Calculated properties

the surface reaction AlF₂_ads → AlF_ads + F_ads on NiAl(110), Al/Ni termination was studied in harmonic transition-state theory on RPBE//rev-vdW-DF2, where its log10 of the rate constant of the forward reaction in s⁻¹ at 200 °C equals 5.2, its log10 of the rate constant of the forward reaction in s⁻¹ at 300 °C equals 6.6, its log10 of the rate constant of the forward reaction in s⁻¹ at 400 °C equals 7.6 and its 300 °C reverse rate constant per site at unit coverages, log10(k/s⁻¹) equals 12.1.
Within DFT-r2SCAN, 4H-SiC (P63mc) with In on 2.08% of the Si sites (1.0×10²¹ cm⁻³) (periodic array of neutral dopants, site beside 4 C (hexagonal), at the undoped r2SCAN lattice, site symmetry 3m, no spin-orbit coupling) (remark: the same calculation in HSE06 missed its lab check; another form is close in energy, and other methods may prefer it) is found to have a calculated carrier-induced bandgap shift at matched hole density (undoped host, uniform neutralising background) of 0.025 eV, a m*_h,opt of the undoped host at matched carrier density with jellium compensation of 1.08 m₀ and a bare plasma energy of the undoped host with the same number of holes in jellium of 1.13 eV.